cubic double perovskite strontium aluminum tantalate, Te_Ta, 1 in 4 | HSE06 | theoretical largest energy gap near the Fermi level 2.335 eV | theoretical HOMO-LUMO gap 1.206 eV | net spin magnetisation per cell 1 μ_B | max. atomic spin moment ms 0.285 μ_B
KAu2PSe4 (No. 23), neutral Va_Au, 32-atom cell | GAM | theoretical largest energy gap near the Fermi level 1.156 eV | theoretical HOMO-LUMO gap 0.000 eV